DFT results

At the r²SCAN with semicore states level, an O atom (bonded to 2 Ga and 1 Zn at 1.82 to 1.94 Å) in amorphous InGaZnO4 of low density (5.53 g/cm³) (defect-free, quenched sample 8) (remark: such values missed their lab check; a learned potential made the glass) shows a ¹⁷O quadrupole coupling constant (C_Q) of 5.22 MHz.